- W adatom on monolayer WS₂, biaxial tensile strain ε = 1.5%, single-adatom limit: r²SCAN+rVV10 shortest distance to an S atom at the transition state of the lowest-barrier hop 2.52 Å, transition-state height above the clean surface's topmost atom, for the lowest-barrier hop 1.94 Å, Bader charge at the transition state for the most favourable hop 0.47 e, absolute value of the Hirshfeld-projected spin moment on the adatom, easiest-hop TS 4.73 Bohr magnetons
- a-In₂O₃, In atom (bonded to 5 O; 3.61 Å from the defect) at an O vacancy (charge 0; the missing O was bonded to 4 In; nearest metals In at 1.9 Å, In at 2.0 Å, In at 2.4 Å, In at 2.5 Å and In at 3.6 Å): r2SCAN (remark: such values missed their lab check, which had only other elements; a learned potential made the glass; it may ionize in a larger cell) ¹¹⁵In nuclear quadrupole coupling constant (C_Q) 205 MHz, quadrupolar asymmetry parameter ηQ 0.48
- the aqueous cleavage of the Si-Si bond of SiHF2-SiH3 (a cluster model of silicon) by NH2O⁻, 3 further explicit waters, etchant at 1 mol/L, an alternative to the lowest path found, associative path: DLPNO-CCSD(T)/CBS//B3LYP-D4 plus ωB97M-V/SMD solvation (remark: this method missed its lab check; rough, as a constrained structure stands in for a saddle) Gibbs energy of activation at 25 °C taken as the largest increase from the reactants or any preceding minimum 53.1 kJ/mol
- a-InGaZnO₄, In atom (with a share of the trapped electrons; neighbours O at 2.10, 2.28 and 2.30 Å; nearest metal Zn at 2.63 Å; 2.08 Å from the defect) at an O vacancy holding one H (charge -1; as H on metal; the missing O was bonded to 2 In and 2 Zn; nearest metals Zn at 1.8 Å, Zn at 2.0 Å, In at 2.1 Å, In at 2.6 Å and Zn at 3.8 Å): r2SCAN (remark: such values missed their lab check, which had only other elements; a learned potential made the glass; it may ionize in a larger cell; metals trap two of the electrons, and in HSE06 such forms are almost never as stable as charge +1) ¹¹⁵In nuclear quadrupole coupling constant (C_Q) -451 MHz, quadrupolar asymmetry parameter ηQ 0.23